Calculated properties

Compound; Space group; Case; Theory; Lowest zone-centre optic mode frequency (negative when imaginary) [cm⁻¹]
RbKSn2O3 (rubidium potassium tin oxide); No. 166; (0001)-plane biaxial strain: +1%; GGA-PBEsol; -34.27
lithium zinc phosphide (LiZnP); No. 216; (001) biaxial strain, ε∥ = +2%, ε⊥ = 0; GGA-PBE; 208.5
CuAu-ordered Ga2PAs; -; -; GGA-PBE; 88.81
t-hafnium oxide; -; -2% strain applied along the [001] axis; GGA-PBE; 66.96